First-principles data

Within r2SCAN+rVV10, the etch step (*Si)3Si• + SF4(g) → (*Si)3SiF + SF3(g) (the dangling bond taking F from SF4) on Si(111) capped by a monolayer of F, one on each topmost Si (A = 1.15 nm² per surface cell) is found to have a zero-point energy contribution to the activation energy from the adsorbed state of -0.03 eV, a ΔZPE of the transition state relative to the separated reactants of -0.02 eV, a zero-point energy correction to the pre-reaction adsorption energy of 0.01 eV and a ΔZPE of reaction (separated reactants → separated products) of -0.04 eV.